r2SCAN meta-GGA gives the (Au_Cu + Cu_Au) defect complex in tetragonal CuAuSn in I4/mmm (charge: 0) a formation energy of a pair of neighbouring anti-site defects of 0.40 eV.
r2SCAN meta-GGA gives Au and In on each other's sites in Ba6Au3In in P21/m (charge: 0) a formation energy of a pair of neighbouring anti-site defects of 0.40 eV.
r2SCAN meta-GGA predicts that the (Fe_Pt + Pt_Fe) defect complex in isoferroplatinum (FePt3) (charge: 0) has a formation energy of a pair of neighbouring anti-site defects of 1.01 eV.
r2SCAN meta-GGA gives the (Cr_Sc + Sc_Cr) defect complex in tetragonal Ba3Sc2Cr2As2O5 in I4/mmm (charge: 0) a formation energy of a pair of neighbouring anti-site defects of 1.95 eV.
r2SCAN+rVV10 gives Ag and Cd on each other's sites in Ag2CdSiTe4 in I-42m (charge: 0) a formation energy of a pair of neighbouring anti-site defects of 0.12 eV.
r2SCAN meta-GGA gives In and Pd on each other's sites in SrPdIn in Pnma (charge: 0) a formation energy of a pair of neighbouring anti-site defects of 1.12 eV.
r2SCAN meta-GGA gives the (Ir_Zr + Zr_Ir) defect complex in L12 ZrIr3 (charge: 0) a formation energy of a pair of neighbouring anti-site defects of 3.30 eV.
r2SCAN meta-GGA predicts that the (Ca_Hf + Hf_Ca) defect complex in orthorhombic Ca2HfO4 in Pbam (charge: 0) has a formation energy of a pair of neighbouring anti-site defects of 1.33 eV.